DFT results

Crystal	System	Method	Result
the transition state of the gas-phase ligand exchange WO2(C2H5)Cl + Zn(C2H5)2 → WO2(C2H5)2 + Zn(C2H5)Cl	singlet path	ωB97X-D3(BJ)	interatomic distance R(Zn-Cl) of the incipient bond 4.19 angstrom; Mayer bond order of the forming Zn-Cl bond 0.00
prereaction complex for the ligand exchange ZnCl2(g) + SiH(CH3)3(g) → ZnHCl(g) + SiCl(CH3)3(g)	spin singlet	ωB97X-D3(BJ)	r_Zn–Cl (bond cleaved in the reaction) 2.13 angstrom; MBO(Zn–Cl) for the bond broken during the reaction 1.01; r_Si–H (bond cleaved in the reaction) 1.53 angstrom; MBO(Si–H) for the bond broken during the reaction 0.71; separation of the zinc and hydrogen atoms between which the reaction forms a bond 1.90 angstrom; Zn-H Mayer bond order (bond formed by the reaction) 0.23